compound, space group, system, functional, remark, result
InGaMgSe2Te2, C2, -, LDA, -, calculated energy gap 1.05 eV
NbRb2O3F, I4mm, -, HSE, -, calculated minimum vertical band gap 3.881 eV
RbClF6, R-3m, -, TM, doubtful, conduction-band effective mass 2.44 mₑ
GaPtYSc, Amm2, -, PET-OMAD-S (machine-learned potential), -, frequency of the lowest Γ-point optical mode (negative values denote imaginary frequencies) 91.90 1/cm
GaYSe2, R-3m, -, WC, -, frequency of the lowest Γ-point optical mode (negative values denote imaginary frequencies) 71.22 1/cm
AgLaZnIn2, I-4m2, -, PBEsol+D3(BJ), -, D(E) averaged from about 0.2 eV below to about 0.2 eV above EF 0.404 states/eV per atom
SnTi2Sr3O9, P-3m1, -, rigid-ion Morse (force field), -, mean atomic volume 12.5 Å³/atom
La4Se3SAt4, Cm, -, HSE06+D3(BJ), -, formation enthalpy -2.12 eV atom⁻¹
KInO2, P63/mmc, +2% biaxial strain in the (11-20) plane, MACE-MPA-0 (machine-learned potential), -, ΔE vs. the undeformed cell 5.714 meV atom⁻¹; average of the two in-plane principal stresses (tension taken as positive) 2.931 GPa
Si7C, P-4m2, at 10 GPa, HSE, -, mean atomic volume 16.0 Å³/atom
In3RhZr3Ge2, P-62m, -, HSEsol+SOC, -, calculated energy gap 0.00 eV
Si3CSn2, Imm2, +0.75% biaxial strain in the (100) plane, r²SCAN, -, frequency of the lowest Γ-point optical mode (negative values denote imaginary frequencies) 65.53 1/cm